DFT results

| Compound | Symmetry | Functional | Result |
|---|---|---|---|
| elpasolite DyNaCs2Br6 | - | r2SCAN+rVV10 shifted to the HSE06 gap | direct optical absorption onset E_onset at 10 μm⁻¹ 5.87 eV; optical absorption coefficient for vertical transitions at a wavelength of 589 nm 0.00 per μm; ideal solar cell efficiency for a 0.5 μm thick absorber with direct absorption only 0.0 % |
| MgPd4Sn2 | R-3m | r2SCAN | 4d-projected electron count per Pd site in the occupied bands 9.4; palladium 4d band centre (filled states only, Fermi level at zero) -3.23 eV; 5s-projected electron count per Sn site in the occupied bands 1.4; tin 5s band centre (filled states only, Fermi level at zero) -8.09 eV; 5p-projected electron count per Sn site in the occupied bands 2.8; tin 5p band centre (filled states only, Fermi level at zero) -3.57 eV |